Calculated properties

With HSE06 hybrid DFT, we obtain for CuGeP2 in #122 (+2% biaxial strain in the (001) plane) a computed band gap of 0.00 eV. Calculations on YNi3Cu2 in #191 (-0.75% biaxial strain in the (0001) plane) with MACE-MPA-0 (machine-learned potential) yield a wavenumber of the lowest-lying optical phonon at the Brillouin zone centre (negative if imaginary) of 59.24 1/cm. With HSE06 hybrid DFT, we obtain for MgYAu2Cd2 in #164 (+0.5% biaxial strain in the (0001) plane) a wavenumber of the lowest-lying optical phonon at the Brillouin zone centre (negative if imaginary) of 48.88 1/cm. Calculations on Ga2TeSe in #160 with PBEsol+D3 yield a formation enthalpy of -0.42 eV per atom.